DFT results

Q: What does hybrid DFT (HSE06) give for N incorporated on the O sublattice in rutile germanium dioxide in P4_2/mnm, tetragonal (charge 0, spin 1/2, about C2v symmetry, nucleus: Ge with 5 O at 1.86 to 1.92 Å and 1 N at 1.91 Å, 1.91 Å from the atom with the most spin, mean of 2 alike)?
A: The ⁷³Ge quadrupolar coupling constant is 33.6 MHz, the η is 0.52, the site spin magnetisation (Voronoi-cell integration) is -0.006 electrons, the atomic s spin population ρs (PAW sphere) is -0.006 electrons, the Np↑ − Np↓ in the atom's PAW sphere is -0.009 electrons and the Nd↑ − Nd↓ in the atom's PAW sphere is 0.002 electrons.

Task: estimate the DD-PBE0 on HSE06 geometries result for a defect pair of Ge incorporated on the Si sublattice and Ge incorporated on the Si sublattice in α-quartz silica in P3_221, trigonal (charge -1, spin 1/2, about C1 symmetry, nucleus: Ge with 4 O at 1.79 to 1.92 Å, part of the defect and with the most spin) (remark: this charge is never the stable one; the sign means little, as η is near 1).
Answer: ⁷³Ge quadrupolar coupling constant -34.2 MHz

Task: estimate the r²SCAN on HSE06 geometries result for a defect pair of Ge incorporated on the Si sublattice and a vacancy on the N sublattice in β-silicon nitride in P6_3/m, hexagonal (charge -2, spin 1/2, on the N site with 3 Si at a mean 1.74 Å, about Cs symmetry, nucleus: Ge with 3 N at 2.01 to 2.15 Å and 2 Si at 2.43 Å, part of the defect and with the most spin).
Answer: ⁷³Ge quadrupolar coupling constant 47.2 MHz and site spin magnetisation (Voronoi-cell integration) 0.329 electrons